DFT results

At the r2SCAN meta-GGA level, the (100) surface plane of Ca2 Ge2 Pb1 (#127) shows an E$_{surf}$ of 0.74 J/m^2. At the RPBE level, NbW4 (C2/m) (remark: +2.69 eV and +2.51 eV on other faces) shows a ΔE_C* − ΔE_O* (RPBE) of 2.40 eV.